[LDA (VWN)] TiAu2Zn in P4/mmm: theoretical band gap = 0.00 eV
[HISS+SOC] YPdAl5 in P4/mmm, +1% uniaxial strain along [100]: theoretical band gap = 0.00 eV
[TM] FeSi2 in C2/m: theoretical band gap = 0.00 eV [measured: FeSi2 (Cmce): band gap = 0.87 eV (direct, optical absorption)]
[MS-PBEl] Sn5SiC4 in R3m, pressurized to 8 GPa: theoretical band gap = 0.00 eV
[r2SCAN+D3(BJ)] C4H10F4GeS2 in P2_1/c: theoretical band gap = 5.00 eV
[HSE] K2SnCl4I2 in I4/mmm, at the lattice parameters of Rb2SnCl4I2: theoretical band gap = 2.39 eV
[DD-r2SCANH] β-cristobalite SiO2 in I-42d, -1.2% biaxial strain in the (100) plane: theoretical band gap = 10.64 eV [measured: unstrained SiO2 (quartz, P3121): band gap = 9.0 eV (approximate)]
[HSE] Ca2Au4GaGe3 in P-4m2, pressurized to 4 GPa: theoretical band gap = 0.00 eV
[rVV10] COSe in R3m: theoretical band gap = 3.58 eV
[HSE] TiMo5Ge2 in P-4m2, pressurized to 12 GPa: theoretical band gap = 0.00 eV
[HSE] Sc3ZrPt2 in P4/mmm: theoretical band gap = 0.00 eV
[HSE] Ba2Pd2TeSeO12 in C2: theoretical band gap = 3.34 eV
[evGW@r2SCAN] RbBrCl2 in R-3m, +1% biaxial strain in the (0001) plane: theoretical band gap = 6.18 eV
[r2SCAN+rVV10] Zn2HgTe3 in P1: theoretical band gap = 0.52 eV
[HSE] Ga4SSeTe4 in R3m: theoretical band gap = 0.00 eV
[r²SCAN] CaIn2 in R-3m: theoretical band gap = 0.00 eV
[r²SCAN] TlRuCrO6 in P-31m: theoretical band gap = 0.00 eV
[GFN1-xTB (tight binding)] Ge7Si2C in R3m, at 12 GPa: theoretical band gap = 0.00 eV
[SCAN+rVV10] Cu3Se2 in R32, at the lattice parameters of Pd3Se2: theoretical band gap = 0.00 eV
[HSE] ZnO in R3m, at the lattice parameters of MgO: theoretical band gap = 2.48 eV [measured: unstrained ZnO (P63mc): band gap = 3.44 eV (0 K, direct)]
[HSE] RbFeF6 in R-3: theoretical band gap = 3.49 eV
[HSE] Pd2TeSeS2 in P1, +1% biaxial strain parallel to (001), zero out-of-plane strain: theoretical band gap = 1.10 eV
[HSE] RuPt4NiAl4 in Amm2: theoretical band gap = 0.00 eV
[M06-SX] BeZnSe2 in Cm: theoretical band gap = 3.48 eV
[mBEEF] Pb6S2SeTe3 in Pmmm: theoretical band gap = 0.40 eV
[GGA-PBEsol] AgSbS2 in Pnma, +1% biaxial strain in the (010) plane, other dimensions held: theoretical band gap = 1.20 eV [measured: unstrained AgSbS2 (phase not stated): band gap = 1.73 eV]
[HSE] WO3 in Pm-3m, at 20 GPa: theoretical band gap = 1.83 eV [measured: WO3 (P21/c) at ambient pressure: band gap = 2.76 eV]
[GGA-PBEsol] Ag2Cr2TiSe6 in P-31m: theoretical band gap = 0.00 eV
[r²SCAN] Ni9GaGe2 in I4/mmm, I4/mmm-ordered, unlike-pair fraction 56%: theoretical band gap = 0.00 eV
[MS-B86bl] C10H20N6NiO8S2 in P-1, pressurized to 2 GPa: theoretical band gap = 1.83 eV
[r2SCAN+D3(BJ)-ATM] YRu in Pm-3m: theoretical band gap = 0.00 eV
[GFN1-xTB (tight binding)] Ge13C3 in R3m: theoretical band gap = 0.00 eV